Q: What does r2SCAN meta-GGA give for Ga3CuYb (space group C2/m, monoclinic)?
A: The bare intraband plasma frequency ħω_p is 5.04 eV, the smallest principal Drude plasma energy ħω_p is 4.86 eV, the energy of the lowest plasmon mode is 13.83 eV, the negative of the ratio of the real to the imaginary part of the permittivity at 633 nm is 0.04, the opaque-surface solar absorptance α_sol is 36 % and the visible light transmittance of a 10 nm film is 22 %.

Task: estimate the r2SCAN meta-GGA result for Ga3ZnHf2 (space group Cmmm, orthorhombic).
Answer: bare intraband plasma frequency ħω_p 5.08 eV, smallest principal Drude plasma energy ħω_p 4.31 eV, energy of the lowest plasmon mode 15.03 eV, opaque-surface solar absorptance α_sol 44 %, visible light transmittance of a 10 nm film 20 % and hyperbolic spectral bandwidth Δ(ħω) 0.00 eV

Q: What does r2SCAN meta-GGA give for Pd6HfSc5 (space group Immm, orthorhombic)?
A: The bare intraband plasma frequency ħω_p is 5.85 eV, the smallest principal Drude plasma energy ħω_p is 5.49 eV, the energy of the lowest plasmon mode is 11.03 eV, the negative of the ratio of the real to the imaginary part of the permittivity at 633 nm is 0.87, the opaque-surface solar absorptance α_sol is 38 % and the visible light transmittance of a 10 nm film is 59 %.

Q: What does r2SCAN meta-GGA give for Ta3V3Ir2 (space group Pmm2)?
A: The bare intraband plasma frequency ħω_p is 3.69 eV, the energy of the lowest plasmon mode is 23.60 eV, the negative of the ratio of the real to the imaginary part of the permittivity at 633 nm is 0.06, the opaque-surface solar absorptance α_sol is 35 %, the visible light transmittance of a 10 nm film is 11 % and the hyperbolic spectral bandwidth Δ(ħω) is 0.00 eV.

Task: estimate the r2SCAN meta-GGA result for Al3La2Ge (space group R-3m, rhombohedral).
Answer: bare intraband plasma frequency ħω_p 3.39 eV, smallest principal Drude plasma energy ħω_p 3.16 eV, energy of the lowest plasmon mode 13.32 eV, negative of the ratio of the real to the imaginary part of the permittivity at 633 nm 0.06, opaque-surface solar absorptance α_sol 38 % and visible light transmittance of a 10 nm film 17 %

Q: What does r2SCAN meta-GGA give for Au3Sc7N2 (space group Cmmm, orthorhombic)?
A: The bare intraband plasma frequency ħω_p is 2.37 eV, the smallest principal Drude plasma energy ħω_p is 1.58 eV, the energy of the lowest plasmon mode is 12.68 eV, the opaque-surface solar absorptance α_sol is 53 %, the visible light transmittance of a 10 nm film is 32 % and the hyperbolic spectral bandwidth Δ(ħω) is 0.00 eV.

Q: What does r2SCAN meta-GGA give for ZnAuCaGe2 (space group I-4m2, tetragonal)?
A: The bare intraband plasma frequency ħω_p is 4.93 eV, the smallest principal Drude plasma energy ħω_p is 4.51 eV, the energy of the lowest plasmon mode is 14.39 eV, the opaque-surface solar absorptance α_sol is 47 %, the visible light transmittance of a 10 nm film is 31 % and the hyperbolic spectral bandwidth Δ(ħω) is 0.00 eV.

Task: estimate the r2SCAN+rVV10 result for Ba3Pd4Bi2 (space group C2/m).
Answer: bare intraband plasma frequency ħω_p 2.79 eV, smallest principal Drude plasma energy ħω_p 0.47 eV, energy of the lowest plasmon mode 9.86 eV, opaque-surface solar absorptance α_sol 53 %, visible light transmittance of a 10 nm film 36 % and hyperbolic spectral bandwidth Δ(ħω) 0.26 eV

Q: What does r2SCAN meta-GGA give for Ta2TiSi (space group Cmcm, orthorhombic)?
A: The bare intraband plasma frequency ħω_p is 2.86 eV, the smallest principal Drude plasma energy ħω_p is 2.47 eV, the energy of the lowest plasmon mode is 19.57 eV, the opaque-surface solar absorptance α_sol is 43 %, the visible light transmittance of a 10 nm film is 20 % and the hyperbolic spectral bandwidth Δ(ħω) is 0.00 eV.

Q: What does r2SCAN meta-GGA give for Ir4BiS8 (space group C2/m, monoclinic)?
A: The bare intraband plasma frequency ħω_p is 1.74 eV, the smallest principal Drude plasma energy ħω_p is 0.16 eV, the energy of the lowest plasmon mode is 22.33 eV, the onset of interband transitions is 0.68 eV, the opaque-surface solar absorptance α_sol is 58 % and the visible light transmittance of a 10 nm film is 26 %.

Task: estimate the r2SCAN meta-GGA result for CuCo2Ge (space group I4/mmm, tetragonal).
Answer: bare intraband plasma frequency ħω_p 3.50 eV, smallest principal Drude plasma energy ħω_p 3.27 eV, energy of the lowest plasmon mode 17.80 eV, negative of the ratio of the real to the imaginary part of the permittivity at 633 nm 0.10, opaque-surface solar absorptance α_sol 43 % and visible light transmittance of a 10 nm film 26 %

Q: What does r2SCAN meta-GGA give for Zn5PdSc6 (space group Cmmm, orthorhombic)?
A: The bare intraband plasma frequency ħω_p is 3.69 eV, the smallest principal Drude plasma energy ħω_p is 3.15 eV, the energy of the lowest plasmon mode is 13.07 eV, the negative of the ratio of the real to the imaginary part of the permittivity at 633 nm is 0.01, the opaque-surface solar absorptance α_sol is 46 % and the visible light transmittance of a 10 nm film is 34 %.